Computed values

RPBE//r2SCAN+rVV10 gives the reaction 1/2 S2(g) → S(surface) on clean p(2×2)-reconstructed Ge(100) surface with asymmetric (buckled) dimers after uptake of 12.5 S atoms/nm² (1.28 nm² supercell) (remark: r2SCAN+rVV10 missed its lab check on metals; a rebuilt layer, which a real surface needn't reach) a mean energy change of the reaction on going from zero to this coverage of -1.15 eV and a mean ΔE_rxn from 9.4 nm⁻² up to this coverage of -1.05 eV.
RPBE//r2SCAN+rVV10 gives the reaction H2O(g) → O(surface) + H2(g) on initially bare InP(110), after adsorbing 24.5 O per nm² (1.47 nm² cell) (remark: r2SCAN+rVV10 missed its lab check on metals; a rebuilt layer, which a real surface needn't reach) a mean energy change of the reaction on going from zero to this coverage of -0.12 eV.
rev-vdW-DF2//r2SCAN+rVV10 gives the reaction Cl(g) → Cl(surface) on initially bare 4H-SiC(11-20) slab + 7.5 Cl nm⁻² (1.07 nm² supercell) (remark: r2SCAN+rVV10 missed its lab check on metals) a mean energy change of the reaction on going from zero to this coverage of -3.49 eV.
rev-vdW-DF2//r2SCAN+rVV10 predicts that the reaction NH2(surface) + 1/2 F2(g) → F(surface) + 1/2 N2(g) + H2(g) on GaN (10-10) slab with every top Ga bonded to one NH2 and every top N to one H, after swapping 1.0 NH2/nm² for F (0.99 nm² supercell) (remark: not checked against measurements) has a mean energy change of the reaction on going from zero to this coverage of -2.78 eV.